Si, Ga–In defect pair (Ga$_\text{Si}$–In$_\text{Si}$), total magnetic moment 1 μB for q = -1 and 0 μB for q = -2
functional: HSE06 hybrid DFT
remark: the pair isn't bound at some charges; such values missed their lab check
emission width at 0 K (hole capture at charge -2): 0.15 eV